{"compound": "Ir(111), with a quarter layer of O in fcc hollows (2×2)", "system": "Si atom (in Br2Si; bonded to 2 Br, and to O and Ir of the surface) of reacted SiBr4 (split into Br2Si (on Ir and O) and 2 × Br (on Ir)), coverage 0.98 per nm²", "method": "r2SCAN+rVV10", "remark": "other products may be lower", "minimum Si–Br bond length [angstrom]": 2.23, "longest Si–Br bond length [angstrom]": 2.36, "r(Si_ads–O_surf) [angstrom]": 1.61, "r(Si_ads–Ir_surf) [angstrom]": 2.33, "height z (z = 0 at the top heavy atom of the adsorbate-free surface) [angstrom]": 0.9}